{"compound": "near-interface O vacancy with incorporated H in the HfO₂/Si(001) stack", "system": "depth 1.1 Å into a-HfO₂ above interface 1, the upper Si(001) face", "method": "HISS", "remark": "one site in one model; a metastable level in HSE06; includes a wider rearrangement of the stack; its depth differs with its charge; the same calculation in HSE06 missed its lab check", "thermodynamic transition level ε(0/-1) relative to the Si valence band maximum [eV]": 0.88}
{"compound": "amorphous Ga-Zn oxide (Ga:Zn = 1:2)", "system": "Zn atom (bonded to 5 O at 1.99 to 2.13 Å), defect-free, quenched sample 3", "method": "HSE06 on r²SCAN geometries", "remark": "such values missed their lab check; a learned potential made the glass", "C_Q(⁶⁷Zn) [MHz]": -10.7}